First-principles data

| Formula | Symmetry | System | Method | Computed band gap [eV] |
|---|---|---|---|---|
| ZnPdF₆(112̄0) surface | R3̄ | 10.0 Å film | r²SCAN+D3(BJ) | 1.3 |